First-principles data

| formula | symmetry | system | functional | result | observed |
|---|---|---|---|---|---|
| ordered Ge2.5Si2.5C | P1 | neutral missing C atom (v_C) (next to 1 Ge and 3 Si), 24-atom supercell | vdW-DF | density of states within about 0.4 eV of the Fermi energy 0.188 states/eV per atom | - |
| Pt5TiP | P4/mmm | - | MACE-MPA-0 (machine-learned potential) | volume per atom 15 A^3/atom | - |
| InZn2Sr(11-20) slab | R3m | 8.8 Å slab | r²SCAN+SOC | work function Φ 3.6 eV | - |
| silicon carbide | R3m | two-dimensional structure, 1 layer thick | HISS | calculated bandgap energy 3.7 eV | bulk SiC (4H, P63mc): band gap = 3.27 eV (indirect, exciton gap) |